With HSE06 hybrid DFT, we obtain for Al2CS (P-3m1) a theoretical minimum direct band gap of 4.03 eV.
With r2SCAN meta-GGA, we obtain for the (001) surface of Be4Sb2Te3 (P-4m2) a specific surface energy of 0.55 J/m2.
With r2SCAN meta-GGA, we obtain for the (130) surface of Y₂AcSeS₃ (Cmcm, #63) a specific surface energy of 0.64 J/m2.
Calculations on Bi4Si3Se12 (I-43d) with r²SCAN+rVV10 yield an atomic volume of 28.3 Å³/atom.